Calculated properties

## clean Ru(0001), band of the symmetric Ru-F stretch of F bonded to three Ru (one mode per cell) at the reacting site before the step F* + SiF3* → SiF4 (earlier: SiF4 dissociates at its bond to F), 1.0 nm² cell
rev-vdW-DF2 results
average bond length for the stretching mode: 2.257 angstrom

## (101) surface of α-cristobalite SiO2 with 4.9 Q³ silanols/nm², band of the O-H stretch of hydrogen-bonded OH bonded to Hf and Si (one mode per cell) at the reacting site before the step O-HfCl3* + MeOH → O-HfCl2(OMe)* + HCl (earlier: HfCl4 binds at O-H and loses Cl as HCl), 1.6 nm² cell
rev-vdW-DF2 results
average bond length for the stretching mode: 0.990 angstrom

## clean Ir(111), band of the Al-Cl stretch of Cl bonded to Al and Ir (one mode per cell) at the reacting site after the step AlCl3 → AlCl2* + Cl*, 1.0 nm² cell
DFT-PBEsol results
remark: the product may have lower forms
average bond length for the stretching mode: 2.250 angstrom

## (0001) face of 4H-SiC with each surface silicon capped by a single hydrogen atom, band of the antisymmetric C-H stretch of CH3 bonded to N (the 2nd highest in wavenumber of 3 such; 3 modes per cell) at the reacting site after the step Si-H* + Hf(NMe2)4 → Si-Hf(NMe2)3* + HNMe2, 1.0 nm² cell
DFT-PBEsol results
remark: the product may have lower forms
average bond length for the stretching mode: 1.107 angstrom

## InGaZnO4 (amorphous, surface OH: 6.9 nm⁻²), band of the O-H stretch of OH bonded to Ga (one mode per cell) at the reacting site after the step O-MoO2Cl* + H2O → O-MoO2(OH)* + HCl (earlier: MoO2Cl2 binds at O-H and loses Cl as HCl), 1.2 nm² cell
DFT-PBEsol results
remark: one small patch, and a learned potential made the glass; the product may have lower forms
average bond length for the stretching mode: 0.972 angstrom

## bare α-Al2O3(0001) slab, band of the antisymmetric N-C stretch of CH3 bonded to N (one mode per cell) at the reacting site after the step SiMe3(NMe2) → SiMe3* + NMe2*, 1.4 nm² cell
r2SCAN+rVV10 results
remark: other bonds also changed, which the equation doesn't show; the product may have lower forms
average bond length for the stretching mode: 1.445 angstrom
k∥ (Cartesian, interatomic, along the bond): 20.7 eV/Å²

## H–Si(100)(2×1) with one Si–H bond per dimer atom, band of the antisymmetric Si-O stretch of O bonded to C and Si (mixed with the O-C stretch of CH3 bonded to O; one mode per cell) at the reacting site after the step Si-H* + SiPh(OMe)3 → Si-SiPh(OMe)2* + MeOH, 1.2 nm² cell
rev-vdW-DF2 results
remark: the product may have lower forms
average bond length for the stretching mode: 1.658 angstrom

## a-Si3N4 with NH2 and NH surface densities of 4.3 and 4.3 nm⁻², band of the symmetric N-H stretch of hydrogen-bonded NH2 bonded to Si (mixed with the antisymmetric N-H stretch of weakly hydrogen-bonded NH2 bonded to Si; one mode per cell) at the reacting site before the step N-H* + SiMe3(NMe2) → N-SiMe3* + HNMe2, 1.2 nm² cell
DFT-PBEsol results
remark: one small patch, and a learned potential made the glass
average bond length for the stretching mode: 1.021 angstrom

## H/Ge(111) at 1 ML coverage (one H atop each surface Ge), band of the symmetric Hf-N stretch of N bonded to two C and Hf (mixed with the rock of CH3 bonded to N; symmetric N-C stretch of CH3 bonded to N; one mode per cell) at the reacting site after the step Ge-H* + Hf(NMe2)4 → Ge-Hf(NMe2)3* + HNMe2, 1.2 nm² cell
r2SCAN+rVV10 results
remark: the product may have lower forms
average bond length for the stretching mode: 2.008 angstrom
k∥ (Cartesian, interatomic, along the bond): 20.0 eV/Å²
assigned motion's contribution to the vibrational band: 47 %

## saturated AlN(10-10) with one Al–NH2 bond per topmost Al and one N–H bond per topmost N, band of the symmetric N-H stretch of NH2 bonded to Hf (2 modes per cell) at the reacting site before the step N-H* + N-Hf(NH2)3* → (N)2Hf(NH2)2* + NH3 (earlier: HfCl4 binds at N-H and loses Cl as HCl, then NH3 replaces the grafted group's Cl with NH2, releasing HCl (three times)), 0.9 nm² cell
DFT-PBEsol results
remark: another conformer than in r2SCAN+rVV10
average bond length for the stretching mode: 1.022 angstrom

## hydroxylated hexagonal La2O3(0001) surface with 10.0 OH/nm², band of the O-H stretch of OH bonded to three La (one mode per cell) at the reacting site after the step O-H* + O-HfCl3* → (O)2HfCl2* + HCl (earlier: HfCl4 binds at O-H and loses Cl as HCl), 1.2 nm² cell
DFT-PBEsol results
remark: one of several forms of this termination; the product may have lower forms
average bond length for the stretching mode: 0.972 angstrom

## bare rutile SnO2(110), band of the antisymmetric Sn-O stretch of O bonded to Mo and three Sn (the higher in wavenumber of 2 such; one mode per cell) at the reacting site after the step MoO2Cl2 → MoO2Cl* + Cl*, 1.3 nm² cell
DFT-PBEsol results
remark: the product may have lower forms
average bond length for the stretching mode: 2.114 angstrom